Computed values

At the transition-state theory on r2SCAN+rVV10 level, the reaction OH* + BuNH2 → C4H10N* + H2O (BuNH2 = butylamine) on amorphous SiO2 with 4.1 OH per nm² (1.45 nm² cell, gas at 10 Pa) (remark: this method missed its lab check on sticking probabilities; a lower path may exist; one patch of a glass that a learned potential made; the slab has a lower form) shows a Arrhenius activation energy of the reaction from the adsorbed state (250 °C) of 1.63 eV, a log10 of the prefactor of the reaction from the adsorbed state in s⁻¹ (250 °C) of 12.5, a log10 of the rate constant of the reaction from the adsorbed state in s⁻¹ (250 °C) of -3.2, a log10 of the reverse rate constant in s⁻¹ (250 °C) of 9.6 and a log10 of the reaction probability per collision (250 °C) of -9.4.